Q: What does binary-encounter-Bethe (BEB) theory on Hartree-Fock orbitals with an ωB97M-V threshold give for gaseous MgCl(NH2) (name: amidochloromagnesium) (remark: not checked against measurements)?
A: The maximum total electron ionization cross section σ$_{max}$ is 8.63 Å² and the electron ionization (EI) cross-section peak energy is 66 eV.

Task: estimate the BEEF-vdW on rescaled rev-vdW-DF2 geometries result for the Si-terminated PtSi(011) slab with O substituted at one Si site 5.1 Å below the surface (indexed with b < a < c, O off-site after relaxation) (remark: the same calculation in rev-vdW-DF2 missed its lab check on pure metals).
Answer: substitution energy of O for Si (O referenced to gas-phase H$_2$O minus H$_2$, Si to solid Si) 2.72 eV

Task: estimate the transition-state theory on optB88-vdW//r2SCAN+rVV10 result for the reaction MoOCl4 → MoOCl3* + Cl* at a full inhibitor layer of aniline (bound by aniline → C6H6N* + ½ H2; 2.0 per nm²), less one molecule per cell, on clean W(110) surface (1.48 nm² supercell, gas pressure 10 Pa) (remark: not checked against measurements; the product can fall back, so it assumes a further step that takes 1 s; with estimated vibrations).
Answer: log10 of net reaction events per site per second at 250 °C, disregarding competing reactions 3.7, log10 of net reaction events per site per second at 400 °C, disregarding competing reactions 3.0 and log10 of net reaction events per site per second at 550 °C, disregarding competing reactions 2.5

Q: What does r2SCAN on r2SCAN+rVV10 geometries give for 2H-stacked MoSe$_2$ (P63/mmc) in which arsenic substitutes for 1.56% of the selenium atoms (impurity density 5.0×10²⁰ cm⁻³) (bulk layered material, neutral dopants in a periodic supercell, r2SCAN+rVV10 lattice constants of the pristine host) (remark: not checked against measurements)?
A: The Δ(E$_{VBM}$ − E$_F$) on switching on spin-orbit coupling for the pristine host in the rigid-band approximation (RBA) at the same p-type carrier density is 0.002 eV.

Q: What does a mean-field microkinetic model on RPBE//rev-vdW-DF2 (worse than guessing on published processes) give for a thermal ALD recipe for Ru on Ru(0001) (pulse order: CpRu(CH3)(CO)2, O$_2$, CH$_3$OH) (doses: 10 Pa for 2 s then 100 Pa for 10 s then 100 Pa for 10 s, with 5 s purges) (remark: this model missed its lab check; the model has no sink for the precursor's carbon, so any that stays limits growth)?
A: The bottom of the ALD process temperature window, scan of 50–400 °C is 275 °C.

Q: What does rev-vdW-DF2 give for SiN(C(CH3)(NCH3))(CH3) adsorbed on Si-terminated IrSi(011) (axes b < a < c)?
A: The nearest-neighbour N_ads–Si_surf distance is 1.85 Å, the nearest-neighbour Si_ads–Ir_surf distance is 2.43 Å, the shortest bond between an Si atom of the adsorbate and an Si atom of the surface is 2.44 Å, the r$_{max}$(C–N), adsorbate-internal bonds is 1.47 Å, the C–C bond length in the adsorbate is 1.50 Å and the intra-adsorbate N–Si bond length is 1.81 Å.

Q: What does r2SCAN give for N diffusion in bulk Rh (remark: this method missed its lab check)?
A: The total activation energy for diffusion is 1.24 eV.

Task: estimate the optB88-vdW//r2SCAN+rVV10 result for the reaction C4H10O3P* + H2O → BuPO3H2 + OH* at a full inhibitor layer of butylphosphonic acid (bound by BuPO3H2 + OH* → PC4H10O3* + H2O; 5.4 per nm²) on a-Al$_2$O$_3$ with a surface OH coverage of 7.2 per nm² (1.11 nm² surface unit cell) (remark: r2SCAN+rVV10 missed its lab check on layers' densities and losses; one patch of a glass that a learned potential made; other bonds change too; the reference surface relaxed to a lower form; the slab has a lower form).
Answer: reaction energy from the separated reactants to the separated products 1.48 eV